According to r2SCAN with HSE06's shift, amorphous Ge20Sb19Se33Te28 (remark: a learned potential made the glass; this method failed a lab check: Tauc gap, between like materials) has a calculated optical band gap (Tauc) of 0.986 eV. At the r2SCAN with HSE06's shift level, a-Al0.62Si0.38O1.188N0.335 (remark: a learned potential made the glass) shows a calculated optical band gap (Tauc) of 5.24 eV and an optical constant n at 633 nm of 1.710. According to r2SCAN with HSE06's shift, amorphous 89.7ZrO2–7.2SiO2–3.1Al2O3 (mol%) (remark: a learned potential made the glass) has a calculated optical band gap (Tauc) of 5.03 eV and an optical constant n at 633 nm of 2.161. According to r2SCAN with HSE06's shift, amorphous La54Y36Sr10 oxynitride with 20% N (remark: a learned potential made the glass) has a calculated optical band gap (Tauc) of 3.29 eV and an optical constant n at 633 nm of 2.190.